interstitial H close to the a-SiO$_{2}$/(010)-oriented β-Ga$_{2}$O$_{3}$ interface, z = 1.6 Å into a-SiO$_{2}$ (z = 0 at interface 2), nearest bonded atoms 1 O at q = +1 and 1 Ga at q = -1 | DFT-HSE06 (remark: one site in one model; shallow levels aren't counted; its depth differs with its charge) | stable charge with the Fermi level at the VBM of β-Ga$_{2}$O$_{3}$: 1 e | favored defect charge state with the Fermi level at E$_{C}$ of β-Ga$_{2}$O$_{3}$: -1 e
an O vacancy with added H near the interface of amorphous Al2O3 on β-Ga2O3(-201), 0.7 Å into the amorphous Al2O3 from interface 2 | TASK (remark: one site in one model; shallow levels aren't counted; the passivant doesn't stay bonded at the defect; its depth differs with its charge) | stable charge with the Fermi level at the VBM of β-Ga$_{2}$O$_{3}$: 3 e | favored defect charge state with the Fermi level at E$_{C}$ of β-Ga$_{2}$O$_{3}$: 1 e